Computed values

Within PBE, the (100) orthorhombic MnVO4 surface in Pmn21 (5.7 Å film) is found to have an ionisation energy of 5.82 eV.